DFT results

According to HISS, a regular Si atom (as a self-trapping site) near the interface of monoclinic HfO2(001) on amorphous SiO2 (site in the amorphous SiO$_2$ film, 0.6 Å off interface 1, CN = 4 (O)) (remark: one site in one model; a metastable level in HSE06; the carrier is trapped on other atoms nearby; involves a charge at which the stack's own anions bond to each other; the same calculation in HSE06 missed its lab check) has a thermodynamic transition level ε(+2/+1) referenced to the valence band maximum of monoclinic HfO$_2$ of 1.89 eV.